First-principles data

| Formula | Space group | Method | Adsorption energy of the undissociated H<sub>2</sub>O molecule with the r²SCAN meta-GGA [eV] |
|---|---|---|---|
| Hf<sub>12</sub>Re<sub>5</sub>Os<sub>4</sub>Au<sub>5</sub> (100) | Cmmm, orthorhombic | r2SCAN | -0.26 |
| Ba<sub>4</sub>Sn<sub>2</sub>RuO<sub>10</sub> (001) | I4/mmm, tetragonal | r2SCAN | -0.81 |